Computed values

In5La4 [P6_3/mcm, No. 193] / r2SCAN / interband contribution to ε_2 at 0.5 eV: 91 / interband contribution to ε_2 at 0.75 eV: 66 / interband contribution to ε_2 at 1 eV: 47 / interband contribution to ε_2 at 1.25 eV: 36 / interband contribution to ε_2 at 1.5 eV: 31 / interband contribution to ε_2 at 2 eV: 18
Ga3RuY3 [C2/m, No. 12] / r2SCAN / 11 component of the elastic stiffness tensor in Voigt notation: 106 GPa / 12 component of the elastic stiffness tensor in Voigt notation: 78.9 GPa / 13 component of the elastic stiffness tensor in Voigt notation: 47.7 GPa / 22 component of the elastic stiffness tensor in Voigt notation: 113 GPa / 23 component of the elastic stiffness tensor in Voigt notation: 57.9 GPa / 33 component of the elastic stiffness tensor in Voigt notation: 148 GPa
CaCu5-type Ni5Y / r2SCAN / bulk resistivity times mean free path along the axis where the product is largest: 12.1 ×10⁻¹⁶ Ω m² / transport spin polarization P_t: 8 %
BaFeGaAl2 [P4/mmm] / r2SCAN / 11 component of the elastic stiffness tensor in Voigt notation: 169 GPa / 12 component of the elastic stiffness tensor in Voigt notation: 0.7 GPa / 13 component of the elastic stiffness tensor in Voigt notation: 4.3 GPa / 33 component of the elastic stiffness tensor in Voigt notation: 175 GPa / 44 component of the elastic stiffness tensor in Voigt notation: 36.2 GPa / 66 component of the elastic stiffness tensor in Voigt notation: 35.6 GPa
Mg3As2 [P42/nmc] / r2SCAN / conduction-band effective mass: 0.33 m_0
MnK2H9 [P-62m, No. 189] / r2SCAN / 11 component of the elastic stiffness tensor in Voigt notation: 33.8 GPa / 12 component of the elastic stiffness tensor in Voigt notation: 17.2 GPa / 13 component of the elastic stiffness tensor in Voigt notation: 13.6 GPa / 33 component of the elastic stiffness tensor in Voigt notation: 32.0 GPa / 44 component of the elastic stiffness tensor in Voigt notation: 10.8 GPa
MnP5O15 [P2_1/m, No. 11] / HSE06 / calculated bandgap: 2.2 eV
InAuSb [P3m1, No. 156] / r²SCAN+rVV10 / unscreened Drude ħω_p: 8.33 eV / lowest principal unscreened plasma frequency: 7.87 eV / lowest plasmon frequency: 10.56 eV / plasmonic quality factor −ε_1/ε_2 at 633 nm: 0.99 / solar-weighted absorptance of an optically thick sample: 19 % / daylight transmittance of a 10 nm film: 14 %